[TM] tetragonal Pt2 Sc1 Sn1 in #139 (remark: doubtful: it includes the strain energy of another functional's geometry): E_f = -0.91 eV atom⁻¹
[DFT (PBEsol)] triclinic As1 Mg2 P7 in #1: volume = 19.8 Å3/atom
[PET-OMat-S (machine-learned potential)] tetragonal Cr4 Ir1 Rh3 in #139: polycrystalline shear modulus in the Voigt-Reuss-Hill approximation = 130.9 GPa, modulus of elasticity (Hill average) = 312.1 GPa, maximum zone-centre vibrational frequency of the computational cell = 254.3 cm-1, Voigt-Reuss-Hill Poisson ratio ν_VRH = 0.192, polycrystalline longitudinal sound velocity = 5.492 km s⁻¹, polycrystalline transverse sound velocity = 3.390 km s⁻¹
[r2SCAN meta-GGA] monoclinic As2 Ga3 In3 P2 Sb2 in #8 (remark: doubtful: the gap is so narrow that the bands may be inverted): hole effective mass (harmonic mean over directions) = 0.086 mₑ
[HSE06+BSE] rhombohedral In1 La1 O3 in #167: n at 589 nm including e–h interaction = 2.190
[DFT (PBEsol)] monoclinic Hf2 S6 Zr1 in #8 (remark: doubtful): static dielectric constant ε0 = 36.8
[PBEsol+U] monoclinic As1 Cd2 Cl1 I2 Mg1 in #6: effective mass of electrons = 0.20 mₑ
[r2SCAN meta-GGA] monoclinic Ag1 O2 Sr1 in #12, uniaxial [001] strain of +2.4%: first-shell Ag bond distance (max.) = 2.094 angstrom, average Poisson strain = -0.650 %
[HSE06 hybrid DFT] orthorhombic Co2 Cu1 Ta1 in #71: density of electronic states g(E) within roughly 0.4 eV on either side of the Fermi level = 0.211 states/eV per atom
[HISS+SOC] tetragonal Al1 Ga1 Ge2 Ta8 in #89, +2.4% (001) biaxial strain: density of electronic states g(E) within roughly 0.4 eV on either side of the Fermi level = 0.397 states/eV per atom, E_strained − E_unstrained = 25.72 meV/atom, avg. in-plane stress (+ = tension) = 9.889 GPa
[HSE06 hybrid DFT] Sr2AgMg in P4/mmm: calculated E_gap = 0.00 eV
[PET-OMat-S (machine-learned potential)] GaAl2As3 in Imm2, at 1 GPa: volume = 23.3 Å3/atom
[r2SCAN meta-GGA] monoclinic Al1 C1 Fe2 La2 Si1 in #8: mean nearest-neighbour (NN) distance of aluminum for a coordination number of 3 = 2.377 angstrom, mean nearest-neighbour (NN) distance of silicon for a coordination number of 3 = 2.296 angstrom
[DFT (PBEsol)] HfZr2TiN4 in Pmm2: Debye temperature from elastic constants = 626.9 K
[DFT (PBEsol)] LaPtPdIn in R3m: volume = 21.6 Å3/atom
[DFT (PBEsol)] IrSbP in P21/c, -3% biaxial strain in the (001) plane: volume = 17.6 Å3/atom